First-principles data

We ran HSE06-D3(BJ)//r2SCAN+rVV10 on the etch step (*O)3SiH + HF(g) + H2O(g) → (*O)2SiHF + *OH + H2O(g) (HF breaking the Si-O back bond, with H2O as the proton's relay) on α-cristobalite SiO2(101) with 4.9 Si-H per nm² (supercell cross-section 1.63 nm²) (remark: r2SCAN+rVV10 missed its lab check on barriers) and found that its E(TS) − E(adsorbed reactants) is 0.95 eV, its TS energy relative to isolated reactants is 0.19 eV and its reverse barrier height measured from the adsorbed product state is 0.54 eV.

We ran rev-vdW-DF2//r2SCAN+rVV10 on the reaction Ga(CH3)2* → GaCH3* + CH3* (decomposition of an adsorbed fragment; the group's CH3 moves to a surface Ge atom that is three or more bonds from its site, and its Ga atom bonds to a surface Ge atom that is bonded to its site) at neighbouring atoms of two dimers in one row (Ge-Ga(CH3)2 and Ge-CH3) on clean Ge(001)-(2×1) apart from the reaction site (periodic surface cell, 2.56 nm²) (remark: r2SCAN+rVV10 missed its lab check on barriers; a lower path may exist; the surface rearranged as it relaxed) and found that its forward reaction barrier, E_a,fwd is 0.62 eV and its energy barrier of the reverse step is 0.96 eV.

When the reaction GaMe3 → GaMe2* + Me* (dissociative adsorption) on bare HfO2(-111) (monoclinic) (slab area 1.31 nm² per cell) is calculated with RPBE//r2SCAN+rVV10 (remark: r2SCAN+rVV10 missed its lab check on barriers; the saddle may be that of another motion), the E(TS) − E(adsorbed reactants) is 0.24 eV, the TS energy relative to isolated reactants is 0.18 eV and the E_a (reverse) is -0.02 eV.

When the etch step (*Si)3SiI + HI(g) → (*Si)2SiI2 + *SiH (HI breaking the Si-Si back bond) on slab of Si(111) whose top-layer atoms are each capped with one H (supercell cross-section 1.15 nm²) is calculated with r2SCAN+rVV10 (remark: this method missed its lab check on barriers), the E(TS) − E(adsorbed reactants) is 2.12 eV, the TS energy relative to isolated reactants is 1.92 eV, the E_a (reverse) is 1.15 eV and the overall activation barrier ΔE‡ (largest uphill difference between any state and a subsequent one) is 2.12 eV.